Calculated properties

Compound; Symmetry; Method; Remark; Result
Na3Y3NpS8; R-3m; r2SCAN meta-GGA; -; "electron density-of-states effective mass 7.8 m_e; NC (300 K) 5.5e+20 per cm³; splitting between the lowest CB and the next like-spin CB 0.02 eV; valence-band hole effective mass 13 m_e; valence-band density-of-states effective mass 9.0 m_e; VB effective density of states at room temperature 6.8e+20 per cm³"
Mg4Ga2Al5; P2/m; r2SCAN meta-GGA; -; "400–700 nm absorption cross section per volume of a sphere in water in the small-particle limit 6.1 μm²/μm³; 700–1350 nm absorption cross section per volume of a sphere in water in the small-particle limit 1.4 μm²/μm³"
BaMnNiAs2; I-4m2; r2SCAN meta-GGA; metallic, and in good metals electrons carry most of the heat; "ratio of bulk to shear moduli (K/G) 1.91; longitudinal speed of sound 3.99 km/s; shear sound velocity 2.21 km/s; average sound velocity 2.47 km/s; θD 264 K; amorphous limit of the lattice thermal conductivity 0.61 W m⁻¹ K⁻¹"
KIn5S8; C2/m; GW (G₀W₀@r²SCAN); -; calculated bandgap 2.52 eV